Computed values

Co-Pt-Ni compound Co4PtNi in P6/mmm, no. 191; HSE12s (remark: doubtful: the cells may be in different spin or electronic states, so their differences needn't come from the stated change); net magnetization 1.60 Bohr magnetons per atom
Ta2W, (001) film, about 10 Å thick, with V for the outermost Ta; DFT-HSE06; net magnetization 0.46 Bohr magnetons per atom
VPt2Si3 (vanadium platinum silicide) in P-4m2, no. 115; DFT-r2SCAN; net magnetization 0.16 Bohr magnetons per atom
Fe-Pd compound Fe3Pd5 in Cmmm, no. 65; WC; net magnetization 1.36 Bohr magnetons per atom
U-Ir-Tl-In compound U4Ir4TlIn in P4/m, no. 83; HISS; net magnetization 0.86 Bohr magnetons per atom
CePdSb (cerium palladium antimonide) in P63/mmc, no. 194; DFT-PBEsol; net magnetization 0.33 Bohr magnetons per atom [experiment: CePdSb (phase not stated): saturation moment per atom 0.4 μB]
CuFeSb (copper iron antimonide) in P4/nmm, no. 129, (100) surface, slab thickness = 7.7 Å; DFT-PBEsol; net magnetization 0.76 Bohr magnetons per atom
Fe3Co2 in I4/mmm, (001) surface, 14.1 Å film; DFT (LDA); net magnetization 2.29 Bohr magnetons per atom
Cs2OsCl6 (cesium hexachloroosmate(IV)) in Fm-3m, no. 225; DFT-HSE06; net magnetization 0.22 Bohr magnetons per atom
PbCuF4 (lead copper fluoride) in C2/m, no. 12; DFT-PBEsol; net magnetization 0.17 Bohr magnetons per atom
LaVN2 in P3121, (10-10) surface, 11.2 Å film; DFT-r2SCAN; net magnetization 0.30 Bohr magnetons per atom
Cs2Ni3S4 (cesium nickel sulfide) in Fmmm, no. 69, (110) surface, slab thickness = 7.6 Å; DFT-r2SCAN; net magnetization 0.15 Bohr magnetons per atom
Cs2NaMnH6 (cesium sodium manganese hydride) in P-3m1, no. 164; DFT-r2SCAN; net magnetization 0.20 Bohr magnetons per atom
Sc-Fe-In compound Sc4FeIn3 in P4/mmm, no. 123; DFT-PBEsol; net magnetization 0.06 Bohr magnetons per atom
Co3Ni2 in R-3m, (11-20) surface, 4.9 Å film; DFT-r2SCAN; net magnetization 1.45 Bohr magnetons per atom
La2Ni3MnSi4 (lanthanum nickel manganese silicide) in P-4m2, no. 115; DFT (LDA); net magnetization 0.22 Bohr magnetons per atom
Sr3Cr2O8 in C2, (100) surface, 12.9 Å film; DFT-r2SCAN; net magnetization 0.15 Bohr magnetons per atom
Fe-Pt compound FePt2 in P63/mmc, no. 194; DFT-PBEsol; net magnetization 1.28 Bohr magnetons per atom
CoNiGe in Pmc21, (110) surface, 10.0 Å film; DFT (LDA); net magnetization 0.19 Bohr magnetons per atom
VCr3Fe5 in Imm2; DFT-PBEsol; net magnetization 0.95 Bohr magnetons per atom
(100) Cs2IrFCl5 surface in I4mm, no. 107, slab thickness = 14.2 Å; DFT-HSE06; net magnetization 0.11 Bohr magnetons per atom
Mg-Ru-Sn compound Mg2Ru2Sn, slab model of the (100) surface, thickness ≈ 10 Å, indices referred to the ordered cell, Cd substituted for the outermost Mg; DFT-r2SCAN (remark: doubtful: the cells may be in different spin or electronic states, so their differences needn't come from the stated change); net magnetization 0.14 Bohr magnetons per atom
MnRhAs in P63mc, (11-20) surface, 6.0 Å film; DFT-HSE06; net magnetization 1.42 Bohr magnetons per atom
HfZrCSi, slab model of the (110) surface, thickness ≈ 12 Å, indices referred to the ordered cell, Ti substituted for the outermost Si; DFT-r2SCAN; net magnetization 0.20 Bohr magnetons per atom